DFT results

K2CuBr (space group Cmcm) | r2SCAN+D3(BJ) | volume 33.8 Å³/atom